| crystal | symmetry | system | method | result |
|---|---|---|---|---|
| Ti₂MoAlN₂ | Imm2 | under 4 GPa | DFT-PBEsol | lowest zone-centre optic mode frequency (negative when imaginary) 151.5 cm-1 |
| LiFePb₂O₆ | R3 | - | DFT-PBEsol | lowest zone-centre optic mode frequency (negative when imaginary) 94.75 cm-1 |
| TaV₂C₃ | P6̄m2 | - | WC | total magnetic moment per atom 0.22 Bohr magnetons per atom |
| V₅Ni | Cmmm | lattice fixed to that of V₅Pt | DFT-r2SCAN | lowest zone-centre optic mode frequency (negative when imaginary) 131.2 cm-1 |